DFT results

| Compound | Symmetry | Functional | Intensity reflection coefficient at 450 nm [%] | Intensity reflection coefficient at 550 nm [%] | Intensity reflection coefficient at 633 nm [%] | Intensity reflection coefficient at 650 nm [%] |
|---|---|---|---|---|---|---|
| Y3Rh2Ge7 | Cmmm, No. 65 | r²SCAN | 57 | 55 | 57 | 57 |
| Pt3AuO6 | Cmmm, No. 65 | r²SCAN | 36 | 33 | 42 | 41 |
| CoNiGa2 | Cmcm | r²SCAN | 44 | 42 | 42 | 44 |
| SrCa2Au6 | Immm | r²SCAN | 49 | 50 | 48 | 48 |
| Zr5Sn | Cmmm, No. 65 | r²SCAN | 56 | 53 | 51 | 53 |
| Ca2Ir5InB2 | P4/mbm, No. 127 | r²SCAN | 44 | 50 | 47 | 47 |
| Ti4AgIn3 | I4/mmm | r²SCAN | 48 | 50 | 53 | 53 |
| Zn5Al | Amm2, No. 38 | r²SCAN | 85 | 83 | 81 | 81 |